hexagonal RuHfGe (P6̄m2) by r²SCAN => enthalpy of formation -0.58 eV/atom
Ti2Ir2CoCuAl2 (P-4m2), spins up-up-down by HSE06 => total magnetic moment per atom 0.05 μ_B/atom